DFT results

crystal, system, functional, remark, result
polar orthorhombic (Pca21) ZrO2 with Sn on 3.12% of the cation sites, "stress-free, one quasi-random Zr31SnO64 cell, uniform polarization reversal with oxygen crossing the cation planes, through Pbcm", DFT-PBEsol, not checked against measurements, "transition-state energy for polarization switching, relative to the initial polar state 134.9 meV per formula unit; energy of the polarization-reversed state with respect to the starting state, for a fixed dopant arrangement 0.1 meV per formula unit; switched charge density along c divided by two (Ps) 67.2 μC/cm2"
Pca2₁ Hf0.5Zr0.5O2 with Sc on 12.5% and Ta on 12.5% of the cation sites, "0 GPa, one Hf12Zr12Sc4Ta4O64 quasirandom supercell, spatially uniform +P to −P switching, tetragonal pathway", HSE06 on r²SCAN+rVV10 geometries, not checked against measurements, "transition-state energy for polarization switching, relative to the initial polar state 65.1 meV per formula unit"
wurtzite AlN co-doped with Mg (16.7% of cation sites) and Ta (8.33% of cation sites), "(0001) thin film, in-plane biaxial strain +2%, one Al36Mg8Ta4N48 quasirandom supercell, homogeneous ferroelectric switching along the path through the planar h-BN-like configuration", DFT-r2SCAN, not checked against measurements, "transition-state energy for polarization switching, relative to the initial polar state 190.7 meV per formula unit; energy of the polarization-reversed state with respect to the starting state, for a fixed dopant arrangement 6.4 meV per formula unit; switched charge density along c divided by two (Ps) 116.9 μC/cm2"
wurtzite GaN with Sc on 33.3% of the cation sites, "(0001) film at -1% biaxial strain, one quasi-random Ga32Sc16N48 cell, lowest unconstrained path found for polarization reversal in 48 formula units", DFT-r2SCAN, not checked against measurements, "transition-state energy for polarization switching, relative to the initial polar state 84.9 meV per formula unit"
"polar orthorhombic (Pca21) Hf0.5Zr0.5O2 with Al on 3.12% of the cation sites, Y on 3.12% of the cation sites and compensating vacancies on 1.56% of the O sites", "stress-free, one quasi-random Hf15Zr15AlYO63 cell, uniform polarization reversal with the polar and spacer layers swapping roles", HSE06 on r²SCAN+rVV10 geometries, "not checked against measurements; may be too low, as this method's own top may lie elsewhere; another path to the same state is lower", "transition-state energy for polarization switching, relative to the initial polar state 37.6 meV per formula unit"
"vacancy-compensated Ba-doped Pca2₁ ZrO2, Ba on 3.12% of cation sites and vacancies on 1.56% of O sites", "zero external stress, single Zr31BaO63 SQS cell, concerted ferroelectric switching by O migration across the cation layers via Pbcm", DFT-PBEsol, not checked against measurements, "transition-state energy for polarization switching, relative to the initial polar state 129.9 meV per formula unit; energy of the polarization-reversed state with respect to the starting state, for a fixed dopant arrangement -0.1 meV per formula unit; switched charge density along c divided by two (Ps) 63.5 μC/cm2"
wz-Al0.67Sc0.33N with a cation-site Y concentration of 12.5%, "zero stress, single Al26Sc16Y6N48 SQS, lowest-energy unconstrained switching path found, 48 f.u. reversed", DFT-PBEsol, not checked against measurements, "transition-state energy for polarization switching, relative to the initial polar state 45.5 meV per formula unit"
"polar orthorhombic (Pca2_1) HfO2, Al on 6.25% of cation sites, Sc on 6.25% of cation sites, compensating O vacancies on 3.12% of O sites", "0 GPa, one Hf28Al2Sc2O62 quasirandom supercell, spatially uniform +P to −P switching, tetragonal pathway", DFT (LDA), not checked against measurements; the tetragonal structure is distorted, "transition-state energy for polarization switching, relative to the initial polar state 26.8 meV per formula unit; energy of the polarization-reversed state with respect to the starting state, for a fixed dopant arrangement -5.9 meV per formula unit; switched charge density along c divided by two (Ps) 43.6 μC/cm2"
"vacancy-compensated Ni-doped Pca2₁ ZrO2, Ni on 6.25% of cation sites and vacancies on 3.12% of O sites", "zero external stress, single Zr30Ni2O62 SQS cell, concerted ferroelectric switching by O migration across the cation layers via Pbcm", HSE06 on r²SCAN+rVV10 geometries, not checked against measurements, "transition-state energy for polarization switching, relative to the initial polar state 166.9 meV per formula unit"
"vacancy-compensated B-doped Pca2₁ HfO2, B on 6.25% of cation sites and vacancies on 1.56% of O sites", "zero stress, single Hf30B2O63 SQS, lowest-energy unconstrained switching path found, 32 f.u. reversed", DFT-r2SCAN, not checked against measurements, "transition-state energy for polarization switching, relative to the initial polar state 64.8 meV per formula unit"
"vacancy-compensated Ga-doped Pca2₁ Hf0.5Zr0.5O2, Ga on 6.25% of cation sites and vacancies on 1.56% of O sites", "uniform switching with polar-spacer interchange, (001) film, ε_biax = -2%, one quasirandom Hf15Zr15Ga2O63 cell", DFT-r2SCAN, not checked against measurements, "transition-state energy for polarization switching, relative to the initial polar state 49.6 meV per formula unit; energy of the polarization-reversed state with respect to the starting state, for a fixed dopant arrangement 27.8 meV per formula unit; switched charge density along c divided by two (Ps) 49.9 μC/cm2"
wurtzite AlN co-doped with Li (4.17% of cation sites) and Ti (8.33% of cation sites), "no applied stress, one quasirandom Al42Ti4Li2N48 supercell, single-domain homogeneous reversal by way of the h-BN-type structure", DFT-r2SCAN, not checked against measurements, "transition-state energy for polarization switching, relative to the initial polar state 159.4 meV per formula unit; energy of the polarization-reversed state with respect to the starting state, for a fixed dopant arrangement -5.0 meV per formula unit; switched charge density along c divided by two (Ps) 130.9 μC/cm2"
wurtzite ZnO with Mg on 16.7% of the cation sites, "(0001) film at +2% biaxial strain, one quasi-random Zn40Mg8O48 cell, lowest unconstrained path found for polarization reversal in 48 formula units", DFT-PBEsol, not checked against measurements, "transition-state energy for polarization switching, relative to the initial polar state 49.2 meV per formula unit"
wz-GaN with a cation-site Sc concentration of 8.33%, "(0001) thin film, in-plane biaxial strain +2%, one Ga44Sc4N48 quasirandom supercell, homogeneous ferroelectric switching along the path through the planar h-BN-like configuration", DFT-r2SCAN, not checked against measurements, "transition-state energy for polarization switching, relative to the initial polar state 415.7 meV per formula unit; energy of the polarization-reversed state with respect to the starting state, for a fixed dopant arrangement 0.0 meV per formula unit"
wz-AlN with a cation-site Sc concentration of 41.7%, "(0001) thin film, in-plane biaxial strain +1%, one Al28Sc20N48 quasirandom supercell, homogeneous ferroelectric switching along the path through the planar h-BN-like configuration", DFT-PBEsol, not checked against measurements, "transition-state energy for polarization switching, relative to the initial polar state 71.4 meV per formula unit; energy of the polarization-reversed state with respect to the starting state, for a fixed dopant arrangement -2.0 meV per formula unit"
polar orthorhombic (Pca21) ZrO2 with Ce on 6.25% of the cation sites, "(001) film at -1% biaxial strain, one quasi-random Zr30Ce2O64 cell, uniform polarization reversal with the polar and spacer layers swapping roles", DFT (LDA), not checked against measurements, "transition-state energy for polarization switching, relative to the initial polar state 26.1 meV per formula unit; energy of the polarization-reversed state with respect to the starting state, for a fixed dopant arrangement 0.0 meV per formula unit; switched charge density along c divided by two (Ps) 55.5 μC/cm2"
"vacancy-compensated Ba-doped Pca2₁ HfO2, Ba on 3.12% of cation sites and vacancies on 1.56% of O sites", "(001) film, +2% biaxial strain, Hf31BaO63 SQS cell, homogeneous polarization switching via the tetragonal phase", r²SCAN+rVV10, "not checked against measurements; the tetragonal structure is no minimum here, so the path may pass by others", "transition-state energy for polarization switching, relative to the initial polar state 66.8 meV per formula unit; energy of the polarization-reversed state with respect to the starting state, for a fixed dopant arrangement 42.4 meV per formula unit; switched charge density along c divided by two (Ps) 41.3 μC/cm2"
polar orthorhombic (Pca21) Hf0.5Zr0.5O2 with La on 12.5% of the cation sites and F on 6.25% of the anion sites, "0 GPa, one Hf14Zr14La4O60F4 quasirandom supercell, spatially uniform +P to −P switching, tetragonal pathway", DFT-r2SCAN, not checked against measurements; the tetragonal structure is distorted, "transition-state energy for polarization switching, relative to the initial polar state 44.1 meV per formula unit; energy of the polarization-reversed state with respect to the starting state, for a fixed dopant arrangement 29.1 meV per formula unit; switched charge density along c divided by two (Ps) 38.5 μC/cm2"
"o-Hf0.5Zr0.5O2 (Pca2₁, polar)", "(001) film, biaxial strain ε = 0%, one Hf16Zr16O64 quasirandom cell, lowest-lying unconstrained +P to −P path found, 32 f.u.", DFT-PBEsol, not checked against measurements, "transition-state energy for polarization switching, relative to the initial polar state 32.4 meV per formula unit"
wurtzite AlN co-doped with Ca (12.5% of cation sites) and Ge (12.5% of cation sites), "zero stress, single Al36Ca6Ge6N48 SQS, lowest-energy unconstrained switching path found, 48 f.u. reversed", DFT (LDA), not checked against measurements, "transition-state energy for polarization switching, relative to the initial polar state 67.8 meV per formula unit"
wz-Al0.67Sc0.33N with a cation-site Gd concentration of 12.5%, "no applied stress, one quasirandom Al26Sc16Gd6N48 supercell, single-domain homogeneous reversal by way of the h-BN-type structure", DFT (LDA), not checked against measurements, "transition-state energy for polarization switching, relative to the initial polar state 73.5 meV per formula unit; energy of the polarization-reversed state with respect to the starting state, for a fixed dopant arrangement 10.3 meV per formula unit"
polar orthorhombic (Pca21) ZrO2 with Y on 6.25% of the cation sites and Nb on 6.25% of the cation sites, "(001) film at 0% biaxial strain, one quasi-random Zr28Y2Nb2O64 cell, uniform polarization reversal with oxygen crossing the cation planes, through Pbcm", DFT-r2SCAN, not checked against measurements, "transition-state energy for polarization switching, relative to the initial polar state 138.8 meV per formula unit; energy of the polarization-reversed state with respect to the starting state, for a fixed dopant arrangement 0.6 meV per formula unit; switched charge density along c divided by two (Ps) 68.4 μC/cm2"
wurtzite ZnO co-doped with Li (4.17% of cation sites) and Ga (4.17% of cation sites), "zero stress, single Zn44Li2Ga2O48 SQS, lowest-energy unconstrained switching path found, 48 f.u. reversed", HSE06 on r²SCAN+rVV10 geometries, not checked against measurements, "transition-state energy for polarization switching, relative to the initial polar state 51.0 meV per formula unit"
Si-alloyed polar Pca2₁ ZrO2 with Si on 3.12% of cation sites, "zero stress, single Zr31SiO64 SQS, lowest-energy unconstrained switching path found, 32 f.u. reversed", HSE06 on r²SCAN+rVV10 geometries, not checked against measurements; the path passes a structure below both polar states, "transition-state energy for polarization switching, relative to the initial polar state 1.1 meV per formula unit"